DFT results

compound  symmetry  system  theory  remark  (V_alloy − V_host) per Rh atom [Å³]
Ru  #194  ordered substitutional alloy with Rh occupying 1/16 of the Ru sites, neutral Ru₁₅Rh supercell, space group P6̄m2  r2SCAN  good to about 1 Å³  0.1